Simulation summary

Crystal, Space group, System, Method, Remark, Surface formation energy [J/m²]
ZrAgH, P4/nmm, (103) surface, DFT-r2SCAN, -, 1.43
Zr5Ge2, C2/c, (11-3) surface, DFT-r2SCAN, -, 1.81
YIrH6, R-3m, (01-12) surface, DFT-r2SCAN, -, 0.37
cubic InHf4S8(2 1 0) surface, F-43m, -, DFT-r2SCAN, -, 0.48
tetragonal Ca7Ta16TeO48(1 0 1) surface, I4/mmm, -, DFT-r2SCAN, -, 1.52
La3Th2Ge3, P63/mcm, (10-11) surface, DFT-r2SCAN, -, 1.03
orthorhombic WOTe7Cl5(0 1 0) surface, Pcca, -, r2SCAN+rVV10, perhaps lowered by a distortion, 0.26
orthorhombic OsIr2(3 1 0) surface, Cmcm, -, r2SCAN+rVV10, -, 3.39
tetragonal Ba4Ga8Ge15(2 1 1) surface, I-42m, -, DFT-r2SCAN, may be polar, 0.94
cubic CuZr2S4(3 1 0) surface, Fd-3m, -, DFT-r2SCAN, -, 0.79
monoclinic Cu4Mg4NiO9(6 0 -1) surface, C2/m, -, DFT-r2SCAN, -, 0.82
monoclinic Cs2Sc4O7(0 1 0) surface, P2_1/c, -, DFT-r2SCAN, -, 0.16
monoclinic Ir2CuGa3(1 3 0) surface, C2, -, DFT-r2SCAN, -, 1.31
CaPd5, P6/mmm, (0001) surface, DFT-r2SCAN, -, 1.45
SmMgCu, P-62m, (20-21) surface, DFT-r2SCAN, -, 1.08
WIr8Hg, I4/mmm, (001) surface, DFT-r2SCAN, -, 1.09